Calculated properties

Formula, Space group, System, Theory, Result, measured
MnAgSbO4F2, P21/c, -, r2SCAN+U+rVV10, D_calc 5.88 g/cm^3; decomposition energy (negative if stable) 7 meV/atom, -
ZrErSbO5, P2/c, -, r2SCAN, D_calc 6.62 g/cm^3; decomposition energy (negative if stable) 94 meV/atom, -
BiAg5SeS3, P21, -, r2SCAN+rVV10, D_calc 7.25 g/cm^3; decomposition energy (negative if stable) 1 meV/atom; E_coh 3.23 eV/atom, -
VCo3Be2, Pmma, -, r2SCAN, D_calc 7.03 g/cm^3; decomposition energy (negative if stable) 53 meV/atom; E_coh 4.61 eV/atom; total DOS at the Fermi energy 0.12 per eV per atom, -
Mo3PN4, Pnma, -, r2SCAN+rVV10, D_calc 7.37 g/cm^3; decomposition energy (negative if stable) -26 meV/atom; E_coh 5.75 eV/atom; total DOS at the Fermi energy 0.21 per eV per atom, -
Li3NbO3, P3, -, r2SCAN, D_calc 4.21 g/cm^3; decomposition energy (negative if stable) 71 meV/atom; E_coh 5.08 eV/atom, -
Mn3Ti2Si, P63/mmc, -, PBEsol, D_calc 6.46 g/cm^3; decomposition energy (negative if stable) -8 meV/atom; total DOS at the Fermi energy 0.96 per eV per atom, -
FeW, P63/mmc, -, r2SCAN, D_calc 14.54 g/cm^3; decomposition energy (negative if stable) 235 meV/atom; E_coh 6.08 eV/atom; total DOS at the Fermi energy 0.86 per eV per atom, -
M-fergusonite NbLuO4, -, -, r2SCAN, D_calc 7.75 g/cm^3; decomposition energy (negative if stable) -105 meV/atom; E_coh 7.11 eV/atom, -
ZrTi2Ni3As, Pmmn, -, r2SCAN, D_calc 7.32 g/cm^3; decomposition energy (negative if stable) 110 meV/atom; E_coh 5.18 eV/atom; total DOS at the Fermi energy 0.66 per eV per atom, -
MnCu3O4, P-43m, -, r2SCAN+U, D_calc 5.55 g/cm^3; decomposition energy (negative if stable) 264 meV/atom; total DOS at the Fermi energy 0.48 per eV per atom, -
MnRh3Sb4, P21/c, -, r2SCAN+rVV10, D_calc 9.12 g/cm^3; decomposition energy (negative if stable) 75 meV/atom; E_coh 4.45 eV/atom; total DOS at the Fermi energy 0.51 per eV per atom, -
RuCu2Te3, Cm, -, r2SCAN+rVV10, D_calc 8.25 g/cm^3; decomposition energy (negative if stable) 52 meV/atom; E_coh 3.93 eV/atom; total DOS at the Fermi energy 0.23 per eV per atom, -
Ga8InRu3Ho3, Pm-3m, -, r2SCAN, D_calc 9.36 g/cm^3; decomposition energy (negative if stable) -19 meV/atom; total DOS at the Fermi energy 0.33 per eV per atom, -
Ta4C3, R-3m, -, r2SCAN, D_calc 14.69 g/cm^3; decomposition energy (negative if stable) 17 meV/atom; E_coh 8.51 eV/atom; total DOS at the Fermi energy 0.31 per eV per atom, -
Gd4MgMnCr2O12, P-1, -, r2SCAN+U, D_calc 7.46 g/cm^3; decomposition energy (negative if stable) 8 meV/atom, -
OsBa2C2, P-3m1, -, r2SCAN, D_calc 6.82 g/cm^3; decomposition energy (negative if stable) 27 meV/atom; E_coh 5.55 eV/atom; total DOS at the Fermi energy 0.11 per eV per atom, -
Nb5B3, P2/m, -, r2SCAN, D_calc 7.88 g/cm^3; decomposition energy (negative if stable) 32 meV/atom; E_coh 6.98 eV/atom; total DOS at the Fermi energy 0.40 per eV per atom, -
GaCr3, P4/mmm, -, r2SCAN, D_calc 6.90 g/cm^3; E_coh 3.36 eV/atom; total DOS at the Fermi energy 0.141 per eV per atom, -
Ga2Zn2MnP4, Pbcm, -, r2SCAN+rVV10, D_calc 4.37 g/cm^3; decomposition energy (negative if stable) 155 meV/atom; E_coh 3.29 eV/atom, -
CoTa3B4, Amm2, -, r2SCAN, D_calc 13.00 g/cm^3; decomposition energy (negative if stable) 43 meV/atom; E_coh 7.38 eV/atom; total DOS at the Fermi energy 0.31 per eV per atom, -
Pt6RhY4Ge6, Im-3m, -, r2SCAN, D_calc 11.29 g/cm^3; decomposition energy (negative if stable) 26 meV/atom; E_coh 5.69 eV/atom; total DOS at the Fermi energy 0.35 per eV per atom, -
Be2Zn3O5, Pna21, -, r2SCAN+rVV10, D_calc 5.18 g/cm^3; decomposition energy (negative if stable) 24 meV/atom; E_coh 4.89 eV/atom, -
WZnSiN4, Pm, -, r2SCAN, D_calc 7.96 g/cm^3; decomposition energy (negative if stable) 135 meV/atom; E_coh 5.37 eV/atom; total DOS at the Fermi energy 0.04 per eV per atom, -
Ag2S, Cmcm, without spin polarization, r2SCAN+rVV10, D_calc 7.09 g/cm^3; E_coh 3.25 eV/atom, "Ag2S (P21/c): cohesive energy = 3.03 eV per atom (heats of formation); Ag2S (α, monoclinic, P21/c): density = 7.3 g/cm³"
HfNi3O5, Cmcm, -, r2SCAN+U, D_calc 8.19 g/cm^3, -
Sn3HfO5, C2/m, -, r2SCAN+rVV10, D_calc 7.12 g/cm^3; decomposition energy (negative if stable) 119 meV/atom; E_coh 5.63 eV/atom, -
HfFeNS2, P-3m1, -, r2SCAN+rVV10, D_calc 6.43 g/cm^3; decomposition energy (negative if stable) 92 meV/atom; E_coh 5.73 eV/atom; total DOS at the Fermi energy 0.06 per eV per atom, -
RuMnTiZr3O, F-43m, -, r2SCAN, D_calc 7.29 g/cm^3; decomposition energy (negative if stable) 28 meV/atom; E_coh 5.98 eV/atom; total DOS at the Fermi energy 0.59 per eV per atom, -
BiRhCo, I-4m2, -, vdW-DF-cx, D_calc 11.32 g/cm^3; decomposition energy (negative if stable) 492 meV/atom; total DOS at the Fermi energy 1.62 per eV per atom, -
P3N5, Cmc21, no spin, r2SCAN+rVV10, D_calc 3.12 g/cm^3; E_coh 4.63 eV/atom, P3N5 (phase not stated): density = 2.77 g/cm³ (crystal or theoretical maximum density)
La2Ca2O5, P-3, -, r2SCAN, D_calc 5.15 g/cm^3; decomposition energy (negative if stable) 54 meV/atom; E_coh 6.34 eV/atom, -